Al2 Hg1 Se4 (P4̄2m) by mBEEF → formation energy -0.77 eV per atom
Ag1 Cu1 Hg1 S4 Sn1 (I4̄) by DFT (PBEsol) → formation energy -0.30 eV per atom
Ba2Al3Ge (P-6m2) by hybrid DFT (HSE06) (remark: doubtful: it includes the strain energy of another functional's geometry) → formation energy -0.37 eV per atom
Hf2NiGa3 (R-3m) by hybrid DFT (HSE06) → formation energy -0.52 eV per atom
Ba2 Ga2 O5 (C2/m) by r²SCAN+D3(BJ) → formation energy -2.51 eV per atom
ScCo3Al2 (P4/mmm) by RPA@r²SCAN → formation energy -0.41 eV per atom
Nb1 W3 (P4₂/mmc) by hybrid DFT (HSE06) → formation energy 0.09 eV per atom
Bi1 Ga1 K2 O4 (P2/m) by r²SCAN+rVV10 → formation energy -1.60 eV per atom